{"formula": "TaB2", "sg": "P6/mmm", "case": "K-on-Ta substitution (K_Ta)", "xc": "r²SCAN", "Bader charge of K [e]": 0.46, "magnetic moment of K [μB]": 0, "relaxation volume [Å³]": 6.5, "shortest K-B distance [Å]": 2.48, "shortest K-Ta distance [Å]": 3.11}
{"formula": "K atom occupying an Nb site in amorphous Ni60Nb40", "case": "mean of the per-site values", "xc": "r²SCAN", "remark": "a learned potential made the glass", "Bader charge of K [e]": 0.53, "Bader volume of K [Å³]": 13.7, "magnetic moment of K [μB]": 0, "distance from K to its nearest atom [Å]": 2.73}